Calculated properties

Within GGA-PBE, the (110) facet of orthorhombic HfReS2Te2 (Imm2, orthorhombic) (thickness t = 5.3 Å) is found to have an E_surf of 0.37 J m-2.
Within PET-OMat-S (machine-learned potential), the (100) facet of tetragonal SrZnPF (P4/nmm, tetragonal) (thickness t = 8.1 Å) is found to have an E_surf of 0.66 J m-2.